When monoclinic Nb2SeI5 in Cc is calculated with r²SCAN+rVV10, the spin polarisation of a current along its best direction is 0.0 %, the largest altermagnetic splitting is 0.00 eV, the mean altermagnetic splitting is 0.000 eV and the lead of the best altermagnetic order over the best other is -6.9 meV per magnetic atom. When orthorhombic Rb2CuBr2Cl2 in Cmce is calculated with r²SCAN+rVV10, the spin polarisation of a current along its best direction is 0.0 %, the largest altermagnetic splitting is 0.00 eV, the mean altermagnetic splitting is 0.000 eV and the lead of the best altermagnetic order over the best other is -21.2 meV per magnetic atom. We ran r²SCAN+rVV10 on hexagonal Nb3VS6 in P6322 and found that its spin polarisation of a current along its best direction is 0.0 %, its largest altermagnetic splitting is 0.02 eV and its lead of the best altermagnetic order over the best other is 1.7 meV per magnetic atom. When orthorhombic Mn4SnTe5 in C2221 is calculated with r²SCAN+rVV10, the spin polarisation of a current along its best direction is 0.0 %, the largest altermagnetic splitting is 0.00 eV, the mean altermagnetic splitting is 0.000 eV and the lead of the best altermagnetic order over the best other is -2.3 meV per magnetic atom. When monoclinic BiMnSe2I in C2/m is calculated with r²SCAN+rVV10, the spin polarisation of a current along its best direction is 0.0 %, the largest altermagnetic splitting is 0.00 eV and the mean altermagnetic splitting is 0.000 eV. When tetragonal MnCrMoO6 in P42nm is calculated with r²SCAN+U, the spin polarisation of a current along its best direction is 0.0 %, the largest altermagnetic splitting is 0.00 eV, the mean altermagnetic splitting is 0.000 eV and the lead of the best altermagnetic order over the best other is -30.0 meV per magnetic atom. We ran r²SCAN+U on monoclinic KTiF3 in C2/m and found that its spin polarisation of a current along its best direction is 0.0 %, its largest altermagnetic splitting is 0.00 eV, its mean altermagnetic splitting is 0.000 eV and its lead of the best altermagnetic order over the best other is -3.3 meV per magnetic atom. We ran r2SCAN on tetragonal Mn2Ni2N in P4/mmm and found that its spin polarisation of a current along its best direction is 0.0 %, its largest altermagnetic splitting is 0.00 eV, its mean altermagnetic splitting is 0.000 eV and its lead of the best altermagnetic order over the best other is -66.6 meV per magnetic atom.